{"compound": "freestanding HfO2 membrane with (100) faces and 6 cation layers, derived from the polar oIII polymorph (Pca2_1)", "system": "polarization along c, NH3 adsorbed on both sides, 2 per side per 25 Å² surface cell", "method": "r²SCAN on r²SCAN+rVV10 geometries", "remark": "not checked against measurements", "energy of the uncleaved crystal above the bulk monoclinic phase (space group P21/c) [meV per cation]": 61.7}